P (P-3m1), sheet, 3 layers
functional: r2SCAN+D3(BJ)
ionization potential: 5.56 eV